Simulation summary

At the ωB97M-V/SMD//B3LYP-D4 with no outer waters level, aqueous [WCl(OH)3(H2O)2] (distorted octahedral, triplet) shows a W–Cl Wiberg bond index of 0.63, a WBI_min(W–OH) of 0.73, a maximum tungsten–hydroxide bond order (Wiberg) of 0.85, a WBI_min(W–OH2) of 0.25 and a W–H₂O Wiberg bond order (highest value) of 0.31.